Computed values

With PET-OMAD-S (machine-learned potential), we obtain for monoclinic As2 Ga6 N1 Sb3 (Pm) a formation energy from the elements of -0.06 eV/atom. Calculations on monoclinic Bi6 Ce1 La2 Sn3 (C2/m) with HSE06 hybrid DFT (remark: doubtful: it includes the strain energy of another functional's geometry) yield a formation energy from the elements of -0.54 eV/atom. Calculations on orthorhombic ordered ZrS₀.₅Se₁.₅ (Pmn2₁) with PET-OMAD-S+D3(BJ) (machine-learned potential) yield a formation energy from the elements of -1.40 eV/atom. With r2SCAN meta-GGA, we obtain for Pd7GaAs2 (I4/mmm) a formation energy from the elements of -0.44 eV/atom. With DFT-LDA, we obtain for hexagonal Si1 Ta1 V1 (P6̄2m) (remark: doubtful: it includes the strain energy of another functional's geometry) a formation energy from the elements of -0.55 eV/atom. Calculations on orthorhombic Ba1 O2 Zn1 (Cmcm) with optB88-vdW yield a formation energy from the elements of -2.33 eV/atom. Calculations on monoclinic Ag2 Fr1 Li1 S2 (C2/m) with HSE06 hybrid DFT yield a formation energy from the elements of -0.73 eV/atom. Calculations on triclinic Mo1 S2 Se1 Te5 V1 W2 (P1) with SG4 (remark: doubtful: it includes the strain energy of another functional's geometry) yield a formation energy from the elements of -0.41 eV/atom. Calculations on monoclinic Ag1 Cu1 In2 S1 Te3 (Cm) with HSE06 hybrid DFT (remark: doubtful: it includes the strain energy of another functional's geometry) yield a formation energy from the elements of -0.44 eV/atom. With rVV10, we obtain for a 2D form of monoclinic S1 Se7 Sn3 Ta1 (Pm) (1 layer) a formation energy from the elements of -0.34 eV/atom. With SevenNet-l3i5 (machine-learned potential), we obtain for cubic Al1 Ba2 Bi1 O6 (Fm3̄m) a formation energy from the elements of -2.21 eV/atom. With DFT-LDA, we obtain for monoclinic ordered BaAgCuSe₀.₅S₁.₅ (Cm) a formation energy from the elements of -1.00 eV/atom. Calculations on hexagonal C3 Ga1 Ta4 (P6₃/mmc) with r2SCAN meta-GGA yield a formation energy from the elements of -0.70 eV/atom. Calculations on rhombohedral Al4 Co1 Ni2 (R3̄m) with DFT (PBEsol) yield a formation energy from the elements of -0.62 eV/atom. With DFT (PBEsol), we obtain for tetragonal ordered ZrSe₀.₂₅S₀.₇₅ (I4mm) a formation energy from the elements of -1.51 eV/atom. Calculations on monoclinic Mo1 S4 Se2 Te2 Ti3 (Cm) with r²SCAN+D3(BJ)-ATM (remark: doubtful: it includes the strain energy of another functional's geometry) yield a formation energy from the elements of -1.04 eV/atom. With WC, we obtain for orthorhombic Au3 Lu1 (Pmmn) a formation energy from the elements of -0.73 eV/atom. Calculations on hexagonal In3 La3 Rh2 (P6̄2m) with HSE06 hybrid DFT (remark: doubtful: it includes the strain energy of another functional's geometry) yield a formation energy from the elements of -0.77 eV/atom. Calculations on orthorhombic ordered Ge₀.₂₅Si₀.₇₅ (Pmmn) with HSE06 hybrid DFT yield a formation energy from the elements of 0.01 eV/atom. With PET-OMAD-S (machine-learned potential), we obtain for orthorhombic As1 Na3 S4 (Pmn2₁) a formation energy from the elements of -0.71 eV/atom. With HSE06 hybrid DFT, we obtain for rhombohedral Co1 Cu1 O3 (R3̄) (remark: doubtful: it includes the strain energy of another functional's geometry) a formation energy from the elements of -0.56 eV/atom. With DFT (PBEsol), we obtain for tetragonal Al3 V5 (I4/mmm) a formation energy from the elements of -0.14 eV/atom. With vdW-DF-C09, we obtain for monoclinic ordered Cs₀.₅Rb₁.₅LiSb (Pm) (remark: doubtful: it includes the strain energy of another functional's geometry) a formation energy from the elements of -0.58 eV/atom. With BEEF-vdW, we obtain for rhombohedral N2 Sc1 Zr1 (R3̄m) (remark: doubtful: it includes the strain energy of another functional's geometry) a formation energy from the elements of -1.83 eV/atom. Calculations on hexagonal ordered Sc₁.₅In₀.₅N (P6₃/mmc) with HSE06 hybrid DFT yield a formation energy from the elements of -1.58 eV/atom. Calculations on trigonal Ag1 Ba1 Fe1 Na1 O8 V2 (P3m1) with DFT (PBEsol) yield a formation energy from the elements of -2.09 eV/atom. With r2SCAN meta-GGA, we obtain for triclinic ordered Ag₂Si₀.₇₅Ge₀.₂₅S₃ (P1) a formation energy from the elements of -0.43 eV/atom. With DFT (PBEsol), we obtain for rhombohedral ordered CrTa₀.₅Nb₀.₅C₂ (R3̄m) a formation energy from the elements of -0.24 eV/atom. With PET-OMat-S (machine-learned potential), we obtain for monoclinic Al6 Cu2 Ni1 Pt1 (Cm) a formation energy from the elements of -0.52 eV/atom. Calculations on tetragonal La5 P4 S1 (I4/mmm) with r2SCAN meta-GGA yield a formation energy from the elements of -1.99 eV/atom. With DFT-LDA, we obtain for TiRhGe (P63/mmc) (remark: doubtful: it includes the strain energy of another functional's geometry) a formation energy from the elements of -0.79 eV/atom. With r2SCAN meta-GGA, we obtain for Y3Sc2GaSe6 (Cm) a formation energy from the elements of -1.70 eV/atom.